DFT results

## CaZn₇S₅Se₃ (P3m1)
DFT-PBEsol results
directional harmonic mean hole mass ⟨1/mh*⟩⁻¹: 0.395 m0

## Ca₃CdO₄ (Pm3̄m)
DFT-PBEsol results
remark: doubtful
directional harmonic mean hole mass ⟨1/mh*⟩⁻¹: 0.825 m0

## MgZnP (C2/m)
DFT-r2SCAN results
directional harmonic mean hole mass ⟨1/mh*⟩⁻¹: 0.320 m0

## Cs₂La₂SSe₃ (P3m1)
WC results
directional harmonic mean hole mass ⟨1/mh*⟩⁻¹: 0.850 m0

## PdGeS₄ (P2/m)
optPBE-vdW results
directional harmonic mean hole mass ⟨1/mh*⟩⁻¹: 0.801 m0

## Cs2ThPbSeS3 (Pm)
DFT-r2SCAN results
remark: doubtful
directional harmonic mean hole mass ⟨1/mh*⟩⁻¹: 0.574 m0

## Al₅P₂AsBi₂ (I4̄m2)
DFT-r2SCAN results
directional harmonic mean hole mass ⟨1/mh*⟩⁻¹: 0.358 m0

## Al₂Ga₂GeSb₂Te (C2)
DFT (LDA) results
directional harmonic mean hole mass ⟨1/mh*⟩⁻¹: 0.198 m0
mixing energy relative to Ga₄GeSb₂Te and Al₄GeSb₂Te in the I4̄2m structure: 1.721 meV atom⁻¹

## NaIrTe₂ (P3̄m1)
rSCAN results
directional harmonic mean hole mass ⟨1/mh*⟩⁻¹: 0.569 m0

## Re2MoS5Se (Cm)
r2SCAN+D3(BJ) results
directional harmonic mean hole mass ⟨1/mh*⟩⁻¹: 1.608 m0

## Al₅PAs₂Sb₂ (Imm2)
vdW-DF2 results
directional harmonic mean hole mass ⟨1/mh*⟩⁻¹: 0.233 m0

## Ca₃SiO₅ (P4̄3m)
DFT-r2SCAN results
remark: doubtful
directional harmonic mean hole mass ⟨1/mh*⟩⁻¹: 2.369 m0

## KRhSe2 (R3m)
PBEsol+SOC results
directional harmonic mean hole mass ⟨1/mh*⟩⁻¹: 1.389 m0

## As₂S₂Se (R3̄m)
rev-vdW-DF2 results
remark: doubtful
directional harmonic mean hole mass ⟨1/mh*⟩⁻¹: 0.436 m0

## W₄S₆TeSe (Cm)
rVV10 results
directional harmonic mean hole mass ⟨1/mh*⟩⁻¹: 0.818 m0
VRH shear modulus G: 33.13 GPa
Young's modulus E in the Hill approximation: 82.25 GPa
highest Γ-point phonon frequency of the simulation cell: 396.5 cm-1
mixing energy relative to W₂S₃Se and W₂S₃Te in the Pm structure: 0.875 meV atom⁻¹
Poisson's ratio (Voigt–Reuss–Hill average): 0.241

## Ga₄AlN₅ (R3m)
r2SCAN+D3(BJ) results
directional harmonic mean hole mass ⟨1/mh*⟩⁻¹: 0.494 m0

## AlPSiSe (P3m1)
r2SCAN+D4 results
directional harmonic mean hole mass ⟨1/mh*⟩⁻¹: 0.468 m0

## Ca₃Sc₄O₉ (R3̄)
r2SCAN+rVV10 results
directional harmonic mean hole mass ⟨1/mh*⟩⁻¹: 1.171 m0

## CsHgBiF6 (P312)
HISS results
remark: doubtful
directional harmonic mean hole mass ⟨1/mh*⟩⁻¹: 4.904 m0

## CuAl₃As₂Se₂ (P4̄m2)
DFT (LDA) results
directional harmonic mean hole mass ⟨1/mh*⟩⁻¹: 0.333 m0

## Sc₄S₃O₄ (Amm2)
DFT-PBEsol results
directional harmonic mean hole mass ⟨1/mh*⟩⁻¹: 0.662 m0
VRH shear modulus G: 49.29 GPa
Young's modulus E in the Hill approximation: 129.8 GPa
Poisson's ratio (Voigt–Reuss–Hill average): 0.316
polycrystalline longitudinal sound velocity: 7.022 km s⁻¹

## Li₆OTe₂ (Fm3̄m)
DFT-PBEsol results
directional harmonic mean hole mass ⟨1/mh*⟩⁻¹: 0.363 m0
VRH shear modulus G: 17.99 GPa
Young's modulus E in the Hill approximation: 44.78 GPa
elastic modulus C11: 66.99 GPa
elastic modulus C12: 10.41 GPa

## MgP₂ (Pna2₁)
HLE17 results
directional harmonic mean hole mass ⟨1/mh*⟩⁻¹: 1.072 m0

## Ba₂ZnO₂Cl₂ (C2/m)
DFT-r2SCAN results
remark: doubtful
directional harmonic mean hole mass ⟨1/mh*⟩⁻¹: 2.446 m0